{"formula": "ScAl4As3Se3", "sg": "Pmm2", "xc": "r²SCAN", "remark": "doubtful", "effective mass of electrons [m0]": 0.65}
{"formula": "monoclinic In2Al5GaTe2Se2S4", "sg": "Cm, no. 8", "xc": "rVV10", "effective mass of electrons [m0]": 0.18}
{"formula": "monoclinic Sn5CdTeSe5", "sg": "Cm, no. 8", "xc": "BEEF-vdW", "effective mass of electrons [m0]": 0.20}
{"formula": "monoclinic Mg2CdSe3", "sg": "Cc, no. 9", "xc": "HSE12", "effective mass of electrons [m0]": 0.19}
{"formula": "monoclinic SrMgCuF8", "sg": "Cm, no. 8", "xc": "GGA-PBEsol", "remark": "doubtful: the gap is so narrow that the bands may be inverted", "effective mass of electrons [m0]": 4.11}
{"formula": "MgCd5S2Se4", "sg": "Cm", "xc": "GGA-PBEsol", "effective mass of electrons [m0]": 0.10}
{"formula": "orthorhombic Cs2Li2TiSe4", "sg": "C222, no. 21", "xc": "r²SCAN", "effective mass of electrons [m0]": 1.86}
{"formula": "monoclinic Bi4Sb2Se4Te5", "sg": "Cm, no. 8", "case": "nanosheet, 1-layer", "xc": "LDA", "effective mass of electrons [m0]": 0.11}